Computed values

According to LDA, a Mn_Ni center in NiSi2 (space group I4/mmm, No. 139) (biaxial ε∥ = -0.75% on (001), doping level 1/8) has a near-Fermi-level density of states (DOS, window half-width ≈ 0.4 eV) of 0.236 states/eV per atom.

At the PBEsol level, AgZnGaSe3 (space group Cm, No. 8) shows a near-Fermi-level density of states (DOS, window half-width ≈ 0.4 eV) of 0.054 states/eV per atom.

At the PBEsol level, a neutral Cu vacancy (site 2 of 2) in NbCu2 (space group P63/mmc) (36-atom cell) shows a near-Fermi-level density of states (DOS, window half-width ≈ 0.4 eV) of 1.117 states/eV per atom.

According to AM05, a neutral Mn_Ge center in Mn6BGe2 (space group P31m, No. 157) (27-atom supercell) has a near-Fermi-level density of states (DOS, window half-width ≈ 0.4 eV) of 1.062 states/eV per atom, an electron spin polarization in an energy window around EF of 4.63 %, a total magnetic moment per cell of 49.62 μ_B and a largest on-site spin moment of 2.948 μ_B.

According to r2SCAN+SOC, SrAu2Ga2 (space group P4/nmm) has a near-Fermi-level density of states (DOS, window half-width ≈ 0.4 eV) of 0.418 states/eV per atom.

According to OFR2, a neutral Y_Al center in YAlSn2 (space group P4/mmm, No. 123) (32-atom supercell) has a near-Fermi-level density of states (DOS, window half-width ≈ 0.4 eV) of 0.468 states/eV per atom.

At the r2SCAN level, an In_Si center (next to 4 Nb, 9 Si and 1 Ti) in TiNb2Si6 (space group C222, No. 21) (1 out of 24) shows a near-Fermi-level density of states (DOS, window half-width ≈ 0.4 eV) of 0.274 states/eV per atom.

According to PBEsol, a Lu_Y center (next to 3 S and 3 Se) in Y8CSe3S4 (space group R-3m, No. 166) (1 out of 16) has a near-Fermi-level density of states (DOS, window half-width ≈ 0.4 eV) of 0.338 states/eV per atom.

According to mBEEF, Bi substituting for Ti (site 6 of 7) in HfTi7C4N4 (space group R3m) (4.76% Bi) has a near-Fermi-level density of states (DOS, window half-width ≈ 0.4 eV) of 0.282 states/eV per atom.

According to r2SCAN, In4AlN3P2 (space group R3m, No. 160) has a near-Fermi-level density of states (DOS, window half-width ≈ 0.4 eV) of 0.072 states/eV per atom.

At the PBEsol level, a Cl_S center in CsYbS2 (space group P6_3/mmc, No. 194) (1 out of 16) shows a near-Fermi-level density of states (DOS, window half-width ≈ 0.4 eV) of 3.366 states/eV per atom.

According to r2SCAN+SOC, a neutral Au-on-Sr antisite in SrAuF4 (space group I4/mcm) (24-atom cell) has a near-Fermi-level density of states (DOS, window half-width ≈ 0.4 eV) of 0.445 states/eV per atom.

At the HSE06 level, a neutral Zr vacancy in Zr6CN2 (space group P-31m) (27-atom cell) shows a near-Fermi-level density of states (DOS, window half-width ≈ 0.4 eV) of 0.525 states/eV per atom.

At the HSE06 level, AuCu2Sn3 (space group R-3, No. 148) shows a near-Fermi-level density of states (DOS, window half-width ≈ 0.4 eV) of 0.278 states/eV per atom.

According to r2SCAN-L, CaPt4Si2 (space group P4_2/mnm, No. 136) has a near-Fermi-level density of states (DOS, window half-width ≈ 0.4 eV) of 0.431 states/eV per atom.

At the PBEsol level, FeNi7 (space group P4/mmm, No. 123) shows a near-Fermi-level density of states (DOS, window half-width ≈ 0.4 eV) of 1.228 states/eV per atom, an electron spin polarization in an energy window around EF of -57.26 % and a largest on-site spin moment of 2.798 μ_B.